Calculated properties

At the HISS level, Hf$_2$Mo$_3$Si$_4$(100) in P2$_1$/c (12.5 Å thin film) shows a work function of 4.61 eV. At the HSE06 level, Cd2Hg2ZnSe5 in Cm shows an energy of formation of -0.59 eV/atom. At the HISS level, Nb$_3$V$_2$W$_3$ in Cmmm shows a density of states within about 0.4 eV of the Fermi level of 0.791 states/eV per atom and an energy of mixing from V5W3 and Nb5W3 in the Cmmm structure of 32.09 meV/atom. According to rev-vdW-DF2, a free-standing 2D crystal of ZrTiSe$_4$ in C2/m (2-layer slab) has a work function of 5.49 eV. According to PBEsol, the Be$_{\mathrm{Fe}}$ defect in MnFe$_2$Si in Fm$\bar{3}$m (6.25% Be doping) (remark: doubtful: the average over energy may be far from the value at the Fermi level itself, and can even change the other way) has a spin polarisation near the Fermi level of 82.58 %. At the LDA level, LaBi$_2$Sb$_2$(001) in Cmcm (4.7 Å thin film) shows a work function of 3.80 eV. According to PBEsol, Pb substituting for Ta (11-fold site) in Ta5Si3 in Fmmm (1 in 20) has a density of states within about 0.4 eV of the Fermi level of 0.398 states/eV per atom. At the LDA level, ZrNi$_2$Sn(10$\bar{1}$0) in P6$_3$/mmc (11.0 Å thin film) (remark: doubtful: it includes the strain energy of another functional's geometry) shows a surface energy of 2.38 J/m2. At the PET-MAD-S 1.6 (machine-learned potential) level, TiVSn in I4/mmm shows a volume of 17.8 Å³/atom. At the HSE06 level, MnRu2As in Fm-3m (remark: doubtful: it includes the strain energy of another functional's geometry) shows an energy of formation of -0.33 eV/atom. At the PBEsol level, Ga$_4$NPAs$_2$(100) in I$\bar{4}$2m (10.6 Å thin film) shows a calculated band gap of 0.33 eV. At the PBEsol level, In substituting for Sb in AuSb in Pnma (1 in 16) shows a substitution energy of -0.30 eV.